First-principles data

Compound; System; Theory; Result
α-aluminum oxide; rhodium interstitial defect, charge +2, spin 1/2, about Ci symmetry, nucleus: Al with 6 O at 1.82 to 1.99 Å, 3.73 Å from the atom with the most spin, mean of 2 alike; HSE06; "²⁷Al C_Q -3.93 MHz; η 0.58; ∫(ρ↑ − ρ↓) dV over the atom's Voronoi cell 0.003 electrons; s-projected spin magnetization within the atom's PAW sphere 0.001 electrons; p-projected spin magnetization within the atom's PAW sphere 0.001 electrons; d-orbital spin population in the atom's PAW sphere 0.001 electrons"
AlN (aluminum nitride); calcium at the aluminum position, charge 0, spin 1/2, about Cs symmetry, nucleus: Al with 4 N at 1.87 to 1.90 Å, 4.53 Å from the atom with the most spin, mean of 2 alike; HSE06; "²⁷Al C_Q -2.70 MHz; η 0.53; ∫(ρ↑ − ρ↓) dV over the atom's Voronoi cell 0.005 electrons; p-projected spin magnetization within the atom's PAW sphere 0.003 electrons; d-orbital spin population in the atom's PAW sphere 0.002 electrons"